First-principles data

According to HSE06, Hf on Al's site next to Mg on Al's site in theta-Al2O3 in C2/m has a transition level above valence band (+1/0) of 0.15 eV, a transition level below conduction band (+1/0) of 6.42 eV, a transition level above valence band (0/-1) of 6.15 eV, a transition level below conduction band (0/-1) of 0.42 eV, a transition level above valence band (-1/-2) of 6.17 eV and a transition level below conduction band (-1/-2) of 0.40 eV.